r2SCAN+SOC predicts that Ir2Rh(10-10) surface (P-3m1, #164) (9.3 Å film) has a work function φ of 5.23 eV.

PBEsol predicts that PtCuZn3(001) surface (C2/c, #15) (8.7 Å film) has a work function φ of 4.81 eV.

HSE06 gives ZrTa8Nb2(001) surface (C2/m, #12) (21.4 Å film) a work function φ of 3.77 eV.

mBEEF gives the (001) surface of Ca3MgIn (Cmcm) (10.9 Å film) a work function φ of 3.13 eV.

r2SCAN predicts that the (001) surface of LaNi4In6 (I-42m) (14.2 Å film) has a work function φ of 4.37 eV.

LDA predicts that Ca4Sb2N(100) surface (I4/mmm, #139) (9.5 Å film) has a work function φ of 4.19 eV.

WC gives FeSbSe(010) surface (P21/c, #14) (9.0 Å film) a work function φ of 4.57 eV.

r2SCAN+rVV10 gives Ni3AuInBi(11-20) surface (P3m1, #156) (8.8 Å film) a work function φ of 4.50 eV.

r2SCAN+D3(BJ)+SOC gives Hf4CN3(110) surface (P4/mmm, #123) (4.5 Å film) a work function φ of 2.92 eV.

PBEsol predicts that the (101) surface of Ti4CoGe3 (I4/mcm) (4.4 Å film) has a work function φ of 4.26 eV.

r2SCAN gives the (110) surface of MnFe3PtPd (Pmm2) (8.5 Å film) a work function φ of 4.75 eV.

r2SCAN gives LaRhGa(10-10) surface (P-62m, #189) (12.3 Å film) a work function φ of 2.52 eV.

v2-sregTM gives Nb2IrPd(110) surface (P4/mmm, #123) (7.9 Å film) a work function φ of 4.23 eV.

PBEsol predicts that the (100) surface of Ag2Cu5 (I4/mmm) (6.9 Å film) has a work function φ of 4.36 eV.

HSE12s predicts that a (100) film of CaLa2Pd (about 11 Å thick (on the ordered crystal's own axes), with Ba for the outermost Ca) has a work function φ of 2.48 eV.

r2SCAN gives dicalcium cuprate(100) surface (Immm, #71) (4.8 Å film) a work function φ of 3.56 eV.

HSE06 predicts that PtTe5(100) surface (P2/m, #10) (15.3 Å film) has a work function φ of 5.06 eV.

HSEsol gives the (100) surface of Nb2RhCo2 (P4/mbm) (13.5 Å film) a work function φ of 4.09 eV.

r2SCAN predicts that CrRh2(110) surface (I4/mmm, #139) (9.4 Å film) has a work function φ of 4.74 eV.

PBEsol gives Ti8ZnSb2(001) surface (C2/m, #12) (12.7 Å film) a work function φ of 3.78 eV.

PBEsol predicts that a (111) film of MoO2 (about 8 Å thick) (remark: doubtful) has a work function φ of 5.04 eV.

HSE03+SOC gives a slab cut parallel to the (11-20) plane of CaNiSi2 (about 8 Å thick (on the ordered crystal's own axes), with La for the outermost Ca) a work function φ of 3.61 eV.

HSE06 gives TaPt(110) surface (P4/mmm, #123) (13.8 Å film) a work function φ of 4.53 eV.

r2SCAN+SOC predicts that the (100) surface of SrMg4Ga2 (Cmmm) (6.8 Å film) has a work function φ of 3.58 eV.